First-principles data

Task: estimate the r2SCAN meta-GGA result for ZrCo4Sn in F-43m.
Answer: average Bader charge of Zr 1.52 e, average Bader charge of Co -0.36 e and average Bader charge of Sn -0.07 e

Q: What does r2SCAN+U give for Ce3PuO7 in Cmcm?
A: The average Bader charge of Ce is 2.26 e, the average Bader charge of Pu is 2.39 e and the average Bader charge of O is -1.31 e.

Q: What does r2SCAN+U give for Fe2TiO5 in Cmcm, orthorhombic?
A: The average Bader charge of Fe is 1.94 e, the average Bader charge of Ti is 2.39 e and the average Bader charge of O is -1.25 e.

Q: What does r2SCAN meta-GGA give for Ag2CrO4 in Fd-3m?
A: The average Bader charge of Ag is 0.80 e, the average Bader charge of Cr is 2.17 e and the average Bader charge of O is -0.94 e.